DFT results

a free-standing (011) film of 5 cation layers cut from polar orthorhombic (Pmn21) HfO2, indexed on a 3.4 × 5.1 × 3.8 Å cell, in-plane lattice relaxed, with areas as cut, bare, faces named by its polarization as cut
functional: one-shot HSE06 on r²SCAN+rVV10 orbitals and geometries
remark: not checked against measurements; the film left that phase as it relaxed, and what it became depends on the search
excess energy per surface area (mean of both faces, relative to the crystal): 0.609 J/m²
energy relative to the bulk monoclinic (P21/c) phase: 301.3 meV per cation

Pca2_1 Hf0.5Zr0.5O2 (001) slab in vacuum (2 cation layers), 2 F in place of one O at a substitution density of 2 per 26 Å² on each surface, polar axis [001], Hf and Zr occupying alternate planes, face polarity assigned from the original cut
functional: one-shot HSE06 on r²SCAN+rVV10 orbitals and geometries
remark: not checked against measurements; the film left that phase as it relaxed, and what it became depends on the search
excess energy per surface area (mean of both faces, relative to the crystal and free HF and H2O at 0 K): -1.458 J/m²
energy relative to the bulk monoclinic (P21/c) phase and free HF and H2O at 0 K: -1136.6 meV per cation

Pca2_1 ZrO2 (001) slab in vacuum (6 cation layers), 1 × (2 Cl in place of one O) on each side of the 27 Å² cell, polar c-axis, sides named by the as-cut polarization direction
functional: r²SCAN+rVV10
remark: not checked against measurements; the film left that phase as it relaxed, and what it became depends on the search
excess energy per surface area (mean of both faces, relative to the crystal and free HCl and H2O at 0 K): 1.092 J/m²
energy relative to the bulk monoclinic (P21/c) phase and free HCl and H2O at 0 K: 337.9 meV per cation
vacuum level at the polarization's positive face minus that at its negative face: -0.01 eV